Computed values

Ag(111) [Fm-3m]/K3Bi(0001) [P63/mmc] interface | r²SCAN+rVV10 (remark: this method failed a lab check: work of separation) | work of separation 0.620 J/m²